Q: What does r²SCAN-D4//ωB97X-D3(BJ) give for the gas-phase dissociative ionization e⁻ + Ir(hfac)(CO) → Ir(CO)⁺ + hfac + 2 e⁻ (hfac: hexafluoroacetylacetonato) (remark: not checked against measurements)?
A: The 0 K thermochemical threshold energy is 12.63 eV.